First-principles data

SevenNet-l3i5 (machine-learned potential) gives LiSr2AgO4 (space group P4/mmm) a G_H of 40.38 GPa, a Young's modulus (Voigt–Reuss–Hill average) of 102.6 GPa, a single-crystal elastic constant C11 of 190.9 GPa, a single-crystal elastic constant C12 of 40.36 GPa, a single-crystal elastic constant C13 of 19.50 GPa and a single-crystal elastic constant C33 of 142.1 GPa.